r2SCAN run on La2IrSi (P21/m) finished: electronic density of states at the Fermi level N(EF) = 0.79 per eV per atom
r2SCAN run on CoNaNp2S4 (Cmcm), 237Np nuclear gamma resonance (NGR) spectrum finished: Np isomer shift relative to NpAl2 = 21 mm/s